Computed values

crystal; symmetry; case; functional; remark; nearest-neighbour Zr–N distance, charge state -1 [angstrom]; Zr displacement from the ideal lattice site, charge state -1 [angstrom]; nearest-neighbour Zr–N distance, charge state -2 [angstrom]; Zr displacement from the ideal lattice site, charge state -2 [angstrom]; nearest-neighbour Zr–N distance, charge state -4 [angstrom]; Zr displacement from the ideal lattice site, charge state -4 [angstrom]
silicon carbodiimide nitride (Si2CN4); Aea2; zirconium atom occupying a carbon lattice site; r²SCAN; this charge state isn't settled; 1.90; 1.42; 1.91; 1.83; 1.92; 1.54